Simulation summary

Compound & Symmetry & Case & Method & Remark & Result \\
\hline
Hg4S3Se & P3m1 & - & SevenNet-l3i5 (machine-learned potential) & - & volume per atom 28.0 Å³/atom \\
cubic LaO (lanthanum monoxide) & Fm-3m & - & PET-OMat-S (machine-learned potential) & without LO-TO splitting & top zone-centre optical mode 310 cm⁻¹ \\
orthorhombic Ir2MoO8W & Pmmm & - & DFT (PBEsol) & doubtful: it includes the strain energy of another functional's geometry & enthalpy of formation -1.41 eV/atom \\
tetragonal Si3Sn & P-4m2 & +2% biaxial strain parallel to (110), zero out-of-plane strain & DFT (PBE) & doubtful: the gap is so narrow that the bands may be inverted & electron effective mass m* 0.27 m_0 \\